Calculated properties

## LiAl(CO3)2 (R-3)
r²SCAN+rVV10 results
volume: 8.5 Å³ per atom

## orthorhombic Bi<sub>2</sub>CdS<sub>4</sub> (Pnma)
r²SCAN+rVV10 results
density: 6.49 g/cm³
energy above competing phases: 23 meV/atom
cohesive energy: 3.20 eV/atom

## cubic RbAuTe (P2<sub>1</sub>3)
r²SCAN+rVV10 results
net moment: 0.00 μB per atom

## Pb2InNbO6 (P21/c)
r²SCAN results
volume: 14.0 Å³ per atom